Crystal; Case; Theory; Remark; O 1s BE (vs. E_vac of the adsorbate-free surface, one-point calibration to experiment) [eV]; O 1s chemical shift referenced to the substrate's own O 1s line [eV]; Initial-state contribution to the O 1s core-level shift relative to the substrate peak [eV]; Core-hole screening contribution to the O 1s BE shift relative to the substrate signal [eV]
α-cristobalite SiO2(101) with 2.4 OSiMe3 and 2.4 OH per nm²; "surface O atom (bonded to H and Si, and to Hf of the adsorbate; 3.3 Å below the adsorbate-free surface's top heavy atom) beside intact adsorbed HfBr4, coverage 0.61 per nm²"; r2SCAN ΔSCF on r2SCAN+rVV10 geometries; "its lab check passed, but had no case like this; one of several forms of this termination"; 538.81; 1.54; 1.73; -0.19